DFT results

crystal, symmetry, case, theory, remark, result
S2 Se2 V1 W1, P3m1, "As substitutional on S (As_{S}) (next to 3 W), doped with 25% arsenic", vdW-DF-C09, -, DOS within ~0.4 eV of EF 0.531 states/eV per atom; spin polarization around the Fermi energy -9.37 %; cell spin magnetic moment 1.104 Bohr magnetons; maximum atom-resolved spin moment 0.647 Bohr magnetons
HfZr2CN2, I4mm, "Ti substituting for Hf, 1 in 5", DFT-PBE, -, DOS within ~0.4 eV of EF 0.261 states/eV per atom
Al1 Cu1 Ni1, P3m1, "Pt substitutional on Ni (Pt_{Ni}), substitution level 1/9", r2SCAN+rVV10, -, DOS within ~0.4 eV of EF 0.557 states/eV per atom
Ge2 Ta1, P6_222, -, DFT-r2SCAN, -, DOS within ~0.4 eV of EF 0.305 states/eV per atom
Al4 C4 Th1, I4/m, "neutral Al-site vacancy (V_{Al}), supercell of 27 atoms", r2SCAN+SOC, -, DOS within ~0.4 eV of EF 0.386 states/eV per atom
Zr2CO, P4/mmm, -, DFT-r2SCAN, -, DOS within ~0.4 eV of EF 0.356 states/eV per atom
C3 Ta2 V1, P-3m1, "neutral H in an interstitial position (H_{i}), supercell of 24 atoms", DFT (LDA), -, DOS within ~0.4 eV of EF 0.348 states/eV per atom
C2 N2 Nb7 Ta1, Pm, -, MS2, -, DOS within ~0.4 eV of EF 0.405 states/eV per atom
Ga1 In1 Se3, R32, "Al substitutional on Ga (Al_{Ga}), substitution level 1/6", DFT-r2SCAN, "doubtful: the average over energy may be far from the value at the Fermi level itself, and can even change the other way", DOS within ~0.4 eV of EF 0.250 states/eV per atom
Al2 Co1 Ni1, P2/m, -, DFT-PBEsol, -, DOS within ~0.4 eV of EF 0.736 states/eV per atom; spin polarization around the Fermi energy -26.84 %; maximum atom-resolved spin moment 0.596 Bohr magnetons
G-phase V6Ni16Si7, -, "Zn substitutional on Si (Zn_{Si}) (site 2 of 2), substitution level 1/7", DFT-PBE, -, DOS within ~0.4 eV of EF 0.954 states/eV per atom; spin polarization around the Fermi energy 22.92 %; cell spin magnetic moment 7.977 Bohr magnetons; maximum atom-resolved spin moment 0.921 Bohr magnetons
N2 Ta1 Ti1, P-3m1, "neutral Ti-site vacancy (V_{Ti}), supercell of 36 atoms", r2SCAN+SOC, -, DOS within ~0.4 eV of EF 0.490 states/eV per atom